Simulation summary

Crystal; Symmetry; System; Theory; Remark; Result
MnRh2In; P4/mmm; neutral antisite rhodium on the indium sublattice (Rh_In), (001)-oriented, in-plane biaxial strain of -1%, supercell size 32 atoms; SOGGA11; -; "electronic DOS in a window of about ±0.4 eV centered on the Fermi energy 0.820 states/eV per atom; spin polarization near E_F 46.51 %; net μ_spin per cell 32.56 μB; largest on-site spin moment 3.344 μB"
Ba2Pd6AlB; C2/m; -; DFT (PBEsol); -; electronic DOS in a window of about ±0.4 eV centered on the Fermi energy 0.383 states/eV per atom
Mg2ZnGa9; P4/mmm; -; DFT (PBEsol); -; electronic DOS in a window of about ±0.4 eV centered on the Fermi energy 0.357 states/eV per atom
WMoS2Te2; P21/m; Sc substituting for Mo, 1 in 4; DFT (LDA); -; electronic DOS in a window of about ±0.4 eV centered on the Fermi energy 0.402 states/eV per atom
Rh14CuAl; P4/mmm; -; AM05; -; electronic DOS in a window of about ±0.4 eV centered on the Fermi energy 1.321 states/eV per atom
Sr8Te3Se3; C2/m; -; hybrid DFT (HSE06); -; electronic DOS in a window of about ±0.4 eV centered on the Fermi energy 0.179 states/eV per atom
Nb8RuAl3C4; Imm2; tantalum on the niobium site (Ta_Nb) (site 3 of 4), 6.25% Ta substitution; hybrid DFT (HSE06); -; electronic DOS in a window of about ±0.4 eV centered on the Fermi energy 0.297 states/eV per atom
LaNiO3; R-3c; -; OFR2; -; electronic DOS in a window of about ±0.4 eV centered on the Fermi energy 0.314 states/eV per atom
NbW3S2Se6; Imm2; neutral antisite selenium on the tungsten sublattice (Se_W) (next to 4 S and 2 Se), simulation box of 24 atoms; HSE06+D3(BJ); -; electronic DOS in a window of about ±0.4 eV centered on the Fermi energy 0.133 states/eV per atom
Y8InSn5; I-4; neutral missing tin atom (v_Sn) (site 2 of 2), simulation box of 28 atoms; DFT (PBEsol); doubtful: the average over energy may be far from the value at the Fermi level itself, and can even change the other way; electronic DOS in a window of about ±0.4 eV centered on the Fermi energy 0.742 states/eV per atom
TaW3S7Se; Cm; -; rVV10; -; electronic DOS in a window of about ±0.4 eV centered on the Fermi energy 0.290 states/eV per atom
Mg3Pd12Al; P4/mmm; -; DFT (PBEsol); -; electronic DOS in a window of about ±0.4 eV centered on the Fermi energy 0.829 states/eV per atom
Ta2AlC MAX phase; P63/mmc; Cd substituting for Al, 1 in 8; DFT (r2SCAN); -; electronic DOS in a window of about ±0.4 eV centered on the Fermi energy 0.302 states/eV per atom
PdTa2Te6; C2/m; -; r²SCAN+SOC; -; electronic DOS in a window of about ±0.4 eV centered on the Fermi energy 0.275 states/eV per atom
Hf3Zr3C2N4; P3m1; phosphorus on the carbon site (P_C) (next to 6 Zr), substituted fraction x = 1/6; rMS-RPBEl; -; electronic DOS in a window of about ±0.4 eV centered on the Fermi energy 0.268 states/eV per atom
Zr2CuS4; I4_1/amd; gold on the copper site (Au_Cu), substituted fraction x = 1/4; GFN1-xTB (tight binding); -; electronic DOS in a window of about ±0.4 eV centered on the Fermi energy 1.764 states/eV per atom
Ba3Mg2In7; C2/m; neutral missing magnesium atom (v_Mg), simulation box of 36 atoms; vdW-DF2; -; electronic DOS in a window of about ±0.4 eV centered on the Fermi energy 0.507 states/eV per atom
MoNi9Ga2; P4/mmm; -; r²SCAN+SOC; -; electronic DOS in a window of about ±0.4 eV centered on the Fermi energy 0.682 states/eV per atom
MoCo3Al2; P4/mmm; -; BEEF-vdW; -; electronic DOS in a window of about ±0.4 eV centered on the Fermi energy 0.571 states/eV per atom
CaCo3B2; P6/mmm; -; r²SCAN+SOC; -; electronic DOS in a window of about ±0.4 eV centered on the Fermi energy 0.376 states/eV per atom
1T-ZrTe2; -; -; TM; -; electronic DOS in a window of about ±0.4 eV centered on the Fermi energy 0.291 states/eV per atom
Pt5PdSe12; C2/m; bromine on the selenium site (Br_Se) (site 4 of 4), substituted fraction x = 1/24; r²SCAN+D3(BJ); -; electronic DOS in a window of about ±0.4 eV centered on the Fermi energy 0.187 states/eV per atom
TaW3Se6Te2; P-6m2; neutral missing tellurium atom (v_Te), simulation box of 36 atoms; r²SCAN+rVV10; -; electronic DOS in a window of about ±0.4 eV centered on the Fermi energy 0.218 states/eV per atom
MgPtPdAg; Pmmm; neutral antisite palladium on the platinum sublattice (Pd_Pt), simulation box of 32 atoms; SOGGA11; -; electronic DOS in a window of about ±0.4 eV centered on the Fermi energy 0.412 states/eV per atom